[r2SCAN] Ta7Ir (space group Pm-3, no. 200), v_Ir×, 32-atom supercell: density of states within about 0.4 eV of the Fermi energy = 0.892 states/eV per atom
[r2SCAN] RhPd4Zn5 (space group P4/mmm, no. 123), (101)-oriented surface, thickness t = 5.9 Å: average nearest-neighbor distance ⟨d_NN⟩ = 2.514 Å, geometric slab thickness excluding atomic radii = 5.396 Å, minimum atomic pair distance r_min = 2.462 Å
[TM] Fe3Pd4Ni (space group C2/m, no. 12), Ru_Fe (next to 4 Fe and 8 Pd), site fraction 1/12: density of states within about 0.4 eV of the Fermi energy = 0.847 states/eV per atom, spin polarization near E_F = -52.33 %, total spin moment per cell = 43.56 μ_B, maximum spin magnetic moment on a single atom = 3.235 μ_B
[r2SCAN] Ni4Co4Si3Ge (space group Pm): average bond length from Ni to its 13 closest atoms = 2.527 Å
[PBEsol+U] Cs2MgMnF6 (space group P4/mmm, no. 123): maximum spin magnetic moment on a single atom = 4.264 μ_B, harmonic mean of the directional hole effective masses = 1.797 m_e
[HSE06] CrAl3 (space group I4/mmm), Mo substituting for Cr, 1 in 8: energy of substitution = -0.5 eV
[r2SCAN] Al7PSb6 (space group I-4m2, no. 119), Zn_Al (site 1 of 4), site fraction 1/14: unit-cell parameter a = 4.267 Å, c-axis length = 42.92 Å, average bond length at the dopant site (4 nearest neighbors) = 2.636 Å, lattice volume change on a per-atom basis = -0.405 %
[GAM] Pb8Cd2TeS3Se6 (space group Pm, no. 6): computed band gap = 0.6 eV
[r2SCAN] Ru2PtCuAl2 (space group P4/mmm, no. 123), Pd_Pt, site fraction 1/4: density of states within about 0.4 eV of the Fermi energy = 0.786 states/eV per atom
[PET-MAD-S 1.6 (machine-learned potential)] Y2Zn3 (space group Cmcm, no. 63): atomic volume = 21 A^3/atom
[MS1] Be3Zn4Te7 (space group R3m, no. 160), Bi_Te (site 5 of 7), Bi doping level: 14.3%: computed maximum gap around the Fermi energy = 0.708 eV, computed energy of the lowest unoccupied state relative to the highest occupied state = 0.000 eV
[PBEsol] In2Ga2P3As (space group Cm, no. 8), (010)-oriented surface, thickness t = 8.1 Å: γ_surf = 0.6 J/m²
[r2SCAN] Sb4Te3 (space group R-3m, no. 166), Al_Sb (6-fold site), site fraction 1/16: computed energy of the lowest unoccupied state relative to the highest occupied state = 0.065 eV
[r2SCAN+SOC] Zr3In2Al (space group P4/mmm, no. 123): atomic volume = 21 A^3/atom
[r2SCAN] La6NiSn2 (space group Fm-3m, no. 225), (111)-oriented surface, thickness t = 17.6 Å: average nearest-neighbor distance ⟨d_NN⟩ = 2.868 Å, geometric slab thickness excluding atomic radii = 14.87 Å, minimum atomic pair distance r_min = 2.617 Å
[PBEsol] Mg3Y3Au2Ga (space group P-62m): atomic volume = 22 A^3/atom
[PBEsol] CoCu3In6 (space group P3m1, no. 156), (11-20)-oriented surface, thickness t = 8.9 Å: γ_surf = 0.8 J/m²
[r2SCAN] PdSnTeSe3 (space group P21, no. 4): density of states within about 0.4 eV of the Fermi energy = 0.248 states/eV per atom
[r2SCAN] MgSc2Pd3 (space group P-3m1, no. 164), (10-10)-oriented surface, thickness t = 11.9 Å: average nearest-neighbor distance ⟨d_NN⟩ = 2.726 Å, geometric slab thickness excluding atomic radii = 10.55 Å, minimum atomic pair distance r_min = 2.636 Å
[MACE-MPA-0 (machine-learned potential)] Pd6Cu2Ge (space group P-62m, no. 189): bulk elastic modulus = 144 GPa
[TASK] Ag3Al4 (space group R-3m, no. 166), (11-20)-oriented surface, thickness t = 7.4 Å: workfunction = 4.0 eV
[HSE12] W2Ir9Pt (space group P4/mmm, no. 123), v_Ir× (site 4 of 4), 48-atom supercell: density of states within about 0.4 eV of the Fermi energy = 0.405 states/eV per atom
[rVV10] TiMo3S4Se2Te2 (space group Cm, no. 8): computed band gap = 0.0 eV
[OFR2] Ca2RhPd3Ge4 (space group P-4m2, no. 115), v_Rh×, 40-atom simulation cell, with respect to the elemental phases (remark: doubtful: it includes the strain energy of another functional's geometry): E_f = 2.0 eV